We ran DFT (r2SCAN) on CaYPt in Pnma and found that its Y–Pt nearest-neighbor distance is 2.86 Å and its Ca–Pt nearest-neighbor distance is 3.14 Å.
When La2Ir2Ga in Immm is calculated with DFT (r2SCAN), the Ir–Ga nearest-neighbor distance is 2.60 Å and the La–Ir nearest-neighbor distance is 3.05 Å.
When Ca2MnSb2 in Cmc21 is calculated with r2SCAN+rVV10, the Mn–Sb nearest-neighbor distance is 2.72 Å and the Ca–Sb nearest-neighbor distance is 3.10 Å.
When Ag3Zn2Al2 in P-1 is calculated with DFT (r2SCAN), the Ag–Al nearest-neighbor distance is 2.67 Å and the NN Zn–Zn separation is 2.69 Å.